| Crystal | Case | Theory | Remark | Result |
|---|---|---|---|---|
| α-cristobalite SiO2(101) with 4.9 single silanols per nm² | reaction O-InMe2* + O3 → O-InMe(OOOMe)* (oxidant's insertion; following O-H* + InMe3 → O-InMe2* + CH4; the grafted In is bonded to one O and one OH of the surface), 1.63 nm² cell | ωB97M-V//r2SCAN+rVV10 | not checked against measurements | product energy referenced to the separated reactants -2.84 eV; energy of reaction from isolated reactants to product, at the best site identified -3.18 eV |
| amorphous InGaZnO4 (cooled at 3 K/ps) | O atom (bonded to 1 In, 1 Ga and 1 Zn; 2.92 Å from the defect) at interstitial H (charge -1; as H on metal; nearest metals In at 1.7 Å, Zn at 2.5 Å, Ga at 2.7 Å, Ga at 2.7 Å and Ga at 3.6 Å) | LAK on r2SCAN geometries | such values missed their lab check; a learned potential made the glass; usually not the lowest form at this charge; includes a lasting rearrangement of the glass | ¹⁷O quadrupolar coupling constant C_Q 5.28 MHz |